First-principles data

LaIrAsO (P4/nmm) | HSE (remark: doubtful: it includes the strain energy of another functional's geometry) | formation energy -2.01 eV per atom
Cu4SrBaO6 (C2/m) | r²SCAN | formation energy -1.47 eV per atom
TaTi3Se6Te2 (P2/m) | rev-vdW-DF2 (remark: doubtful: it includes the strain energy of another functional's geometry) | formation energy -0.94 eV per atom
W3TiC4 (Cmm2) | revTPSS | formation energy -0.23 eV per atom
Bi2BaS4 (Cmcm) | PET-OMat-S (machine-learned potential) | formation energy -0.87 eV per atom
Ga2Cu2SrBa (P-3m1) | GGA-PBEsol | formation energy -0.22 eV per atom
LiCsTeCl6 (P312) | PET-OMAD-S (machine-learned potential) | formation energy -1.26 eV per atom
HfSiSe4 (I41/amd) | MACE-MPA-0 (machine-learned potential) | formation energy -0.68 eV per atom